## Cu2CdSiSe4 in Pmn21
r2SCAN results
m_e*: 0.12 m_0

## Ag3TlZrS4 in P-43m
PBEsol results
m_e*: 0.59 m_0